crystal; space group; system; theory; remark; EA [eV]
Mg2Ta2O7; P-1, no. 2; (010)-oriented surface, 5.1 Å thin film; HSE; -; 2.21
AgZnGaTe3; Cm, no. 8; (010)-oriented surface, 4.3 Å thin film; HSE; -; 3.11
Na2MgSnSe4; I-4, no. 82; (100)-oriented surface, 6.9 Å thin film; HSE; -; 3.64
BiTe2; C2/m, no. 12; ultrathin sheet, thickness of 2 layers; HSE06+D3(BJ); -; 3.75
Ga5N2PAs2; R3m, no. 160; (11-20)-oriented surface, 3.6 Å thin film; HSEsol; -; 3.34
AgBSe2; -; ultrathin sheet; LDA; -; 4.30
KLiCu2Br4; I222; (001) surface, 4.2 Å film; PBEsol+D3(BJ); -; 2.71
CoAlCl6; -; Rh atom occupying a Co lattice site in a sheet, 1 out of 4; HSE; -; 4.92
Sr2Ru3O8; C2/m; (110) surface, 16.2 Å film; r²SCAN; -; 3.54
ordered HfS1.5Te0.5; Pm, no. 6; ultrathin sheet, 1-layer-thick film; r2SCAN+rVV10; -; 4.95
InAlS3; -; Se atom occupying a S lattice site (site 1 of 3) in a sheet, 1 out of 24; GAM; -; 4.47
Cd3Zn2SeTe4; Imm2, no. 44; (010)-oriented surface, 6.6 Å thin film; HISS; -; 3.57
HgZnSSe; P2221; (110) surface, 8.1 Å film; HSE; -; 4.05
Pb3SnS3Se; R3m, no. 160; (11-20)-oriented surface, 6.3 Å thin film; HISS+SOC; doubtful: the cell's symmetry or starting geometry may have kept it from a lower structure; 3.93
alpha-RuP4; P21/c; (010) surface, 9.3 Å film; HSE; -; 4.54
MgCd2Se3; P-3m1; (10-10) surface, 10.3 Å film; LDA; -; 4.87
NaAlSe2; C2/c; (010) surface, 8.8 Å film; HSE; -; 2.76
WTe2 (tungsten ditelluride); P-6m2, no. 187; ultrathin sheet, 1-layer-thick film; LDA+SOC; -; 3.97
Y4AlCl5; C2/m; (010) surface, 7.5 Å film; r²SCAN; -; 2.78
Bi2Ge2O7; C2/m, no. 12; (110)-oriented surface, 11.3 Å thin film; LDA; -; 4.21
Bi2Se2Te; R3m; sheet, 3 layers; HSE06+D3; doubtful; 4.40
Cs2ThI6; P-3m1, no. 164; (10-10)-oriented surface, 21.7 Å thin film; HSE; -; 2.14
BaO3; Aea2, no. 41; (010)-oriented surface, 10.7 Å thin film; HSE; -; 0.94
NaMg2AlS4; I-42m; (100) surface, 12.0 Å film; HISS; -; 3.51